compound  symmetry  case  functional  remark  ΔE_sub [eV]
Ba₂CoAgN  P4/mmm  N-site Cl, 1 out of 6  BEEF-vdW  doubtful: it includes the strain energy of another functional's geometry  -0.92
ordered Mg₀.₂₅Hg₀.₂₅Zn₀.₅S  I4̄2m  S-site Se, 1 out of 16  DFT (r2SCAN)  -  0.29
Mg₆CoSn₂  P6̄2m  Mg-site Al (13-fold site), 1 out of 18  DFT (PBEsol)  doubtful  0.18
Ca₃Ag₈  Im3̄m  Ag-site Pd (6-fold site), 1 out of 32  DFT (r2SCAN)  -  -0.56